compound  space group  case  functional  remark  result
Au<sub>2</sub>HgPbTe<sub>4</sub>  I-42m, #121  -  r²SCAN  -  min. optical phonon freq. at Γ (imag. as negative) 21.46 cm⁻¹
BaMgW2O8  I-4m2  -  r²SCAN  -  volume per atom 16.3 Å³/atom
ordered GaSb<sub>0.75</sub>P<sub>0.25</sub>  P-43m, #215  -  PET-MAD-S 1.6 (machine-learned potential)  -  excess enthalpy over a mechanical mixture of F-43m GaP and F-43m GaSb 51.67 meV per atom
ordered TaSnS<sub>3.5</sub>Se<sub>0.5</sub>  P3m1, #156  -0.75% [11-20] uniaxial strain  rVV10  without LO-TO splitting  ω<sub>max</sub>(Γ) 357 cm⁻¹
LiCuSc2Se4  I-42m  -  r²SCAN  doubtful  reciprocal of the direction-averaged inverse hole effective mass 2.035 m₀
Sc<sub>2</sub>IrNi  Cmmm, #65  -  HSE06  -  volume per atom 16.1 Å³/atom
K2H2S  C2/c  -  r²SCAN  -  calculated electronic band gap 4.19 eV
RbY<sub>2</sub>InS<sub>4</sub>  P-6m2, #187  -  PBEsol  -  volume per atom 25.4 Å³/atom